Computed values

At the DFT (r2SCAN) level, monoclinic ordered Mg₀.₅Hg₀.₅As₄ in P2₁ shows a density of 5.62 g/cm³, a ΔE vs. competing phases of 37 meV atom⁻¹ and an E_coh of 2.63 eV atom⁻¹.